- In8TeSeS2 (Cm): PET-OMAD-S (machine-learned potential) Hill shear modulus 15.89 GPa, E$_{Hill}$ 41.65 GPa, maximum zone-centre vibrational frequency of the computational cell 179.9 1/cm, mixing energy relative to In$_4$TeS and In$_4$SeS in the C2/m structure 3.369 meV/atom, Poisson's ratio (Voigt–Reuss–Hill average) 0.310, polycrystalline longitudinal sound velocity 3.009 km/s
- LiAg$_2$SbS$_4$ (I$\bar{4}$), neutral point defect $\mathrm{V_{S}}$, 32-atom cell: r²SCAN calculated maximum gap around the Fermi energy 1.093 eV, calculated occupied-unoccupied gap 1.093 eV
- Mn2GeO4 (Pbam): SevenNet-l3i5 (machine-learned potential) (remark: not the ground state) atomic volume 10.8 Å^3/atom
- Nb$_3$CN$_2$ (P2$_1$): r²SCAN+SOC DOS within ~0.4 eV of E$_F$ 0.336 states/eV per atom
- Ta2NbW3 (Cmmm), neutral Nb-on-W antisite (next to 2 Nb and 6 Ta), 36-atom cell, from the pure elements: PBEsol defect formation enthalpy ΔH$_f$ 0.20 eV
- RuCu$_3$Al$_6$ (P3m1), point defect $\mathrm{Pb_{Al}}$ (site 1 of 6), 1 in 18: LDA DOS within ~0.4 eV of E$_F$ 0.230 states/eV per atom
- TiNb$_5$Ta$_2$C$_6$ (Amm2): r²SCAN DOS within ~0.4 eV of E$_F$ 0.423 states/eV per atom, mixing energy relative to Ti$_3$TaC$_3$ and Nb$_3$TaC$_3$ in the Cmcm structure -7.503 meV/atom
- (101)-oriented Rh$_2$Co$_3$ surface (I4/mmm), 10.3 Å film: WC work function φ 4.38 eV